DFT (r2SCAN) run on Al1 Zn8 (space group No. 139) finished: electrons per atom (filled shells, Zn 3d) = 10, band centre from the Fermi level (filled shells, Zn 3d) = -7.86 eV, electrons per atom (filled shells, Al 3p) = 3.1, band centre from the Fermi level (filled shells, Al 3p) = -4.36 eV
DFT (r2SCAN) run on N3 S1 Y4 (space group No. 166) finished: states at the Fermi level = 0.17 per eV per atom